Calculated properties

amorphous InGaZnO4, O atom (of those within 4 Å) whose 1s level changes most at an O vacancy (charge 0) | r2SCAN with a full core hole (remark: such values missed their lab check; a learned potential made the glass; some sites may ionize in a larger cell; some sites include a lasting rearrangement of the glass) | mean O K-edge absorption centroid energy of the 4 O atoms bonded to 1 In and 2 Ga (window 528–548 eV, broadening 1 eV, energy scale calibrated to the measured peak of ZnO) 538.65 eV | 7-site mean of the normalised first moment M$_{1}$/M$_{0}$ of the O K-edge XAS for absorbers bonded to 1 In, 1 Ga and 1 Zn (528–548 eV integration window, 1 eV broadening, calibrated against the measured ZnO peak) 538.44 eV | 5-site mean of the normalised first moment M$_{1}$/M$_{0}$ of the O K-edge XAS for absorbers bonded to 1 In, 1 Ga and 2 Zn (528–548 eV integration window, 1 eV broadening, calibrated against the measured ZnO peak) 538.49 eV | mean O K-edge absorption centroid energy of the 4 O atoms bonded to 1 In and 3 Zn (window 528–548 eV, broadening 1 eV, energy scale calibrated to the measured peak of ZnO) 538.28 eV | E$_{onset}$(defect) − E$_{onset}$(defect-free) for the O K edge of the same atom, averaged over 64 sites -0.23 eV | shift in the O K-edge onset energy relative to the same atom in the defect-free structure, lowest value among 64 sites -1.11 eV